Computed values

the gas-phase dissociative ionization e⁻ + In(C5Me5)Me2 → InMe2⁺ + C5Me5 + 2 e⁻ was studied in ωB97M-V//ωB97X-D3(BJ) (remark: not checked against measurements), where its thermochemical threshold energy at 0 K equals 8.12 eV.

the gas-phase dissociative electron attachment e⁻ + GeCl2(NMe2)2 → GeCl(NMe2)2 + Cl⁻ was studied in ωB97M-V//ωB97X-D3(BJ) (remark: not checked against measurements), where its thermochemical threshold energy at 0 K equals 0.50 eV.

the electron-attachment-induced cleavage of vapor-phase Co(O)H2 into neutral Co(O)H and the atomic hydrogen anion was studied in B2GP-PLYP-D3(BJ)//ωB97X-D3(BJ) (remark: not checked against measurements; the double hybrid and the other functionals disagree; spin-contaminated; a species has a lower, rearranged form; the neutral has a lower form), where its thermochemical threshold energy at 0 K equals -0.37 eV.

Within PBE0-D3(BJ)//ωB97X-D3(BJ), the gas-phase dissociative ionization e⁻ + GeH3(SiMe3) → GeH3 + SiMe3⁺ + 2 e⁻ (remark: not checked against measurements) is found to have a thermochemical threshold energy at 0 K of 9.40 eV.

gas-phase CO⁺ formation via e⁻ + Mo(C4H6)(CO)3 → Mo(C4H6)(CO)2 + CO⁺ + 2e⁻ (ligand: butadiene) was studied in ωB97M-V//ωB97X-D3(BJ) (remark: not checked against measurements), where its thermochemical threshold energy at 0 K equals 15.94 eV.

the gas-phase DEA pathway of BH2(NCO) with BH2⁻ as the ionic fragment and NCO as the neutral fragment was studied in CCSD(T)//ωB97X-D3(BJ) (remark: not checked against measurements; a ground state's spin is unsure), where its thermochemical threshold energy at 0 K equals 5.61 eV.

the gas-phase dissociative electron attachment e⁻ + AsF → As⁻ + F was studied in B2GP-PLYP-D3(BJ)//ωB97X-D3(BJ) (remark: not checked against measurements), where its thermochemical threshold energy at 0 K equals 3.46 eV.

the gas-phase dissociative electron attachment e⁻ + AlMe2(NEtMe) → AlMe2 + NEtMe⁻ was studied in ωB97M-V//ωB97X-D3(BJ) (remark: not checked against measurements), where its thermochemical threshold energy at 0 K equals 3.55 eV.